When a bilayer of PtSSe (S-Pt-Se from the bottom) on PtSe2 with its upper layer shifted 7/12 of the cell's long diagonal from AbC CaB stacking (sites lettered from the bottom, anions in capitals, strained to a common lattice, AbC AbC is at 1/3) is calculated with r2SCAN+rVV10 (remark: not checked against measurements), the interlayer sliding energy measured from the AbC AbC registry is 38.80 meV per unit cell, the interlayer spacing d (between the facing atomic planes) is 3.101 Å and the dipole potential step (upper vacuum relative to lower vacuum) is 556.9 mV. When a bilayer of BiTeI (Te-Bi-I from the bottom) with its upper layer shifted 1/6 of the cell's long diagonal from AbC CaB stacking (sites lettered from the bottom, anions in capitals, AbC AbC is at 1/3) is calculated with r2SCAN+rVV10 (remark: not checked against measurements), the interlayer sliding energy measured from the AbC AbC registry is 59.34 meV per unit cell, the interlayer spacing d (between the facing atomic planes) is 3.770 Å and the dipole potential step (upper vacuum relative to lower vacuum) is -759.8 mV. When ZrSSe (S-Zr-Se from the top) on SnS2 halfway between AbC AbC and AbC BcA stacking (sites lettered from the bottom, anions in capitals, strained to a common lattice) is calculated with r2SCAN+rVV10 (remark: not checked against measurements), the interlayer sliding energy measured from the AbC AbC registry is 22.03 meV per unit cell, the interlayer spacing d (between the facing atomic planes) is 3.209 Å and the dipole potential step (upper vacuum relative to lower vacuum) is 44.8 mV. We ran optB86b-vdW on a parallel bilayer of CdI2-type PbCl2 in AbC BcA stacking (sites lettered from the bottom, anions in capitals) (remark: not checked against measurements) and found that its interlayer sliding energy measured from the AbC AbC registry is -13.38 meV per unit cell, its interlayer spacing d (between the facing atomic planes) is 2.669 Å, its wavenumber of the rigid-layer shear mode is 18.9 cm^-1 and its rigid-layer LBM frequency is 26.2 cm^-1. When a parallel bilayer of CdI2 with its upper layer shifted 1/6 of the cell's long diagonal from AbC CaB stacking (sites lettered from the bottom, anions in capitals, AbC AbC is at 1/3) is calculated with r2SCAN+rVV10 (remark: not checked against measurements), the interlayer sliding energy measured from the AbC AbC registry is 45.96 meV per unit cell and the interlayer spacing d (between the facing atomic planes) is 3.911 Å. When an AbC BcA-stacked parallel CaI2 bilayer (sites lettered from the bottom, anions in capitals) is calculated with rev-vdW-DF2 (remark: not checked against measurements; sensitive to the choice of valence shells), the interlayer sliding energy measured from the AbC AbC registry is 5.45 meV per unit cell and the interlayer spacing d (between the facing atomic planes) is 3.455 Å. We ran DFT-LDA on a bilayer of SnSSe (S-Sn-Se from the bottom) on ZrSe2 in AbC BcA stacking (sites lettered from the bottom, anions in capitals, strained to a common lattice) (remark: not checked against measurements; rough, as the gap is nearly or fully closed) and found that its interlayer sliding energy measured from the AbC AbC registry is 39.41 meV per unit cell, its interlayer spacing d (between the facing atomic planes) is 2.907 Å, its dipole potential step (upper vacuum relative to lower vacuum) is 130.7 mV, its wavenumber of the rigid-layer shear mode is 12.5 cm^-1 and its rigid-layer LBM frequency is 32.6 cm^-1. We ran DFT-LDA on a bilayer of SnSSe (S-Sn-Se from the bottom) in AbC CaB stacking (sites lettered from the bottom, anions in capitals) (remark: not checked against measurements) and found that its interlayer sliding energy measured from the AbC AbC registry is 92.63 meV per unit cell, its interlayer spacing d (between the facing atomic planes) is 3.648 Å and its dipole potential step (upper vacuum relative to lower vacuum) is 584.7 mV. We ran r2SCAN+rVV10 on parallel-stacked CdCl2 on top of SnSe2 with AbC CaB stacking (sites lettered from the bottom, anions in capitals, strained to a common lattice) (remark: not checked against measurements) and found that its interlayer sliding energy measured from the AbC AbC registry is 61.61 meV per unit cell, its interlayer spacing d (between the facing atomic planes) is 3.785 Å and its dipole potential step (upper vacuum relative to lower vacuum) is 33.2 mV. We ran r2SCAN+rVV10 on a parallel bilayer of MgBr2 with its upper layer shifted 5/12 of the cell's long diagonal from AbC CaB stacking (sites lettered from the bottom, anions in capitals, AbC AbC is at 1/3) (remark: not checked against measurements) and found that its interlayer sliding energy measured from the AbC AbC registry is 6.42 meV per unit cell and its interlayer spacing d (between the facing atomic planes) is 3.349 Å. We ran rev-vdW-DF2 on MgCl2 stacked parallel on SnS2 at the halfway registry between AbC AbC and AbC BcA (sites lettered from the bottom, anions in capitals, strained to a common lattice) (remark: not checked against measurements) and found that its interlayer sliding energy measured from the AbC AbC registry is 11.98 meV per unit cell, its interlayer spacing d (between the facing atomic planes) is 3.201 Å and its dipole potential step (upper vacuum relative to lower vacuum) is 96.9 mV. When a parallel two-layer stack with HfS2 (AbC) below and MgCl2 (BcA) above (sites lettered from the bottom, anions in capitals, strained to a common lattice) is calculated with HSE06-D3(BJ) on r2SCAN+rVV10 geometries (remark: not checked against measurements; sensitive to the layer spacing, which this method didn't relax), the interlayer sliding energy measured from the AbC AbC registry is 9.93 meV per unit cell. When a parallel bilayer of CdI2-type ZnCl2 on HfS2, strained to a common lattice, AbC BcA stacked (sites lettered from the bottom, anions in capitals, strained to a common lattice) is calculated with HSE06-D3(BJ) on r2SCAN+rVV10 geometries (remark: not checked against measurements; sensitive to the layer spacing, which this method didn't relax), the interlayer sliding energy measured from the AbC AbC registry is 10.73 meV per unit cell. When the SnSSe-on-SnS2 bilayer, AbC BcA stacked, with the SnSSe layer ordered S-Sn-Se upward (sites lettered from the bottom, anions in capitals, strained to a common lattice) is calculated with rev-vdW-DF2 (remark: not checked against measurements; sensitive to the choice of valence shells), the interlayer sliding energy measured from the AbC AbC registry is 21.23 meV per unit cell and the interlayer spacing d (between the facing atomic planes) is 3.013 Å. We ran DFT-LDA on ZrSSe/HfSe2 heterobilayer (top/bottom) in AbC/CaB stacking, upper layer Se-Zr-S bottom to top (sites lettered from the bottom, anions in capitals, strained to a common lattice) (remark: not checked against measurements; rough, as the gap is nearly or fully closed) and found that its interlayer sliding energy measured from the AbC AbC registry is 92.11 meV per unit cell, its interlayer spacing d (between the facing atomic planes) is 3.488 Å and its dipole potential step (upper vacuum relative to lower vacuum) is 32.8 mV. When a parallel bilayer of CdI2-type CaCl2 midway between AbC AbC and AbC BcA stacking (sites lettered from the bottom, anions in capitals) is calculated with HSE06-D3(BJ) on r2SCAN+rVV10 geometries (remark: not checked against measurements; sensitive to the layer spacing, which this method didn't relax), the interlayer sliding energy measured from the AbC AbC registry is 14.43 meV per unit cell. When an AbC BcA-stacked parallel MgI2 bilayer (sites lettered from the bottom, anions in capitals) is calculated with optB86b-vdW (remark: not checked against measurements; sensitive to the choice of valence shells), the interlayer sliding energy measured from the AbC AbC registry is 3.45 meV per unit cell and the interlayer spacing d (between the facing atomic planes) is 3.527 Å. When ZrSSe/ZrSe2 heterobilayer (top/bottom) in AbC/CaB stacking, upper layer S-Zr-Se bottom to top (sites lettered from the bottom, anions in capitals, strained to a common lattice) is calculated with DFT-LDA (remark: not checked against measurements; rough, as the gap is nearly or fully closed), the interlayer sliding energy measured from the AbC AbC registry is 77.35 meV per unit cell, the interlayer spacing d (between the facing atomic planes) is 3.367 Å and the dipole potential step (upper vacuum relative to lower vacuum) is -103.8 mV.